Calculated properties

We ran PBEsol on HfTiMoPt (I4/mmm) and found that its density of states within about 0.4 eV of the Fermi level is 0.676 states/eV per atom, its shear modulus (Hill average) is 61.86 GPa, its Young's modulus (Hill average) is 167.6 GPa, its highest zone-centre vibration of the computed cell is 274.6 cm⁻¹, its energy of mixing from Hf2MoPt and Ti2MoPt in the P4/mmm structure is 28.39 meV/atom and its Poisson's ratio (Hill average) is 0.354.
We ran r2SCAN on Mo2WAl9 (Fmmm) and found that its density of states within about 0.4 eV of the Fermi level is 0.389 states/eV per atom.
When HfGeSe4 (I41/a) (ε_[100] = +2.4%, uniaxial) is calculated with r2SCAN+D3(BJ), the density of states within about 0.4 eV of the Fermi level is 0.249 states/eV per atom.
When Nb8AsP7 (Cmm2) (at 3 GPa) is calculated with rev-vdW-DF2, the density of states within about 0.4 eV of the Fermi level is 0.265 states/eV per atom.